First-principles data

Compound & Space group & System & Method & Remark & Result \\
\hline
m-HfO$_2$ & - & In$_{\mathrm{Hf}}$–Cu$_{\mathrm{i}}$ complex, charge +1, spin 1/2, about C1 symmetry, nucleus: O with 1 Cu at 1.91 Å, 2 Hf at 2.09 to 2.18 Å and 1 In at 2.24 Å, 1.91 Å from the atom with the most spin & hybrid DFT (HSE06) & - & ¹⁷O hyperfine coupling (A$_{xx}$ + A$_{yy}$ + A$_{zz}$)/3 -42.3 MHz; uniaxial hyperfine constant b of the oxygen-17 nucleus (A∥ = a + 2b) -15.2 MHz; ¹⁷O quadrupolar coupling constant C$_Q$ -3.13 MHz; quadrupole asymmetry parameter 0.89; atomic spin population (Voronoi partitioning) 0.084 electrons; atomic s spin population ρ$_s$ (PAW sphere) 0.005 electrons \\
α-Al$_2$O$_3$ & R$\bar{3}$c & Re$_{\mathrm{Al}}$ defect, charge +1, spin 3/2, about C3 symmetry, nucleus: O with 3 Al at 1.88 to 2.07 Å and 1 Re at 2.02 Å, 2.02 Å from the atom with the most spin, mean of 3 alike & r2SCAN on HSE06 geometries & in a test radical the isotropic part was over 25% off the all-electron value & ¹⁷O hyperfine coupling (A$_{xx}$ + A$_{yy}$ + A$_{zz}$)/3 -4.60 MHz; uniaxial hyperfine constant b of the oxygen-17 nucleus (A∥ = a + 2b) 2.00 MHz \\
monoclinic O$_2$Zr & P2$_1$/c & Y$_{\mathrm{Zr}}$–V$_{\mathrm{O}}$ complex, charge 0, spin 1/2, on the O site with 3 Zr at a mean 2.09 Å, about C1 symmetry, nucleus: O with 2 Zr at 2.03 to 2.07 Å and 1 Y at 2.24 Å, 3.67 Å from the atom with the most spin & PBEsol on HSE06 geometries & - & ¹⁷O hyperfine coupling (A$_{xx}$ + A$_{yy}$ + A$_{zz}$)/3 -5.84 MHz; uniaxial hyperfine constant b of the oxygen-17 nucleus (A∥ = a + 2b) -1.52 MHz; ¹⁷O quadrupolar coupling constant C$_Q$ 1.17 MHz; atomic spin population (Voronoi partitioning) 0.027 electrons \\
ordered Hf$_{0.5}$Zr$_{0.5}$O$_2$ & Pc & Y$_{\mathrm{Zr}}$–V$_{\mathrm{O}}$ complex, polar orthorhombic phase, Hf and Zr in alternate (001) planes, charge +2, spin 1/2, on the O site with 1 Hf and 2 Zr at a mean 2.11 Å, about C1 symmetry, nucleus: O with 2 Hf at 2.06 to 2.34 Å, 1 Zr at 2.18 Å and 1 O at 2.30 Å, 2.3 Å from the atom with the most spin & hybrid DFT (HSE06) & - & ¹⁷O hyperfine coupling (A$_{xx}$ + A$_{yy}$ + A$_{zz}$)/3 -46.5 MHz; uniaxial hyperfine constant b of the oxygen-17 nucleus (A∥ = a + 2b) -61.2 MHz; ¹⁷O quadrupolar coupling constant C$_Q$ -6.10 MHz; quadrupole asymmetry parameter 0.30; atomic spin population (Voronoi partitioning) 0.378 electrons; atomic s spin population ρ$_s$ (PAW sphere) 0.008 electrons \\
α-quartz O$_2$Si & - & Al$_{\mathrm{Si}}$–Zr$_{\mathrm{Si}}$ complex, charge 0, spin 1/2, about C1 symmetry, nucleus: O with 1 Al at 1.80 Å and 1 Zr at 2.03 Å, with the most spin & r2SCAN on HSE06 geometries & HSE06, which gave the structure, may spread the hole too far; in a test radical the isotropic part was over 25% off the all-electron value & ¹⁷O hyperfine coupling (A$_{xx}$ + A$_{yy}$ + A$_{zz}$)/3 -75.4 MHz; uniaxial hyperfine constant b of the oxygen-17 nucleus (A∥ = a + 2b) -95.3 MHz \\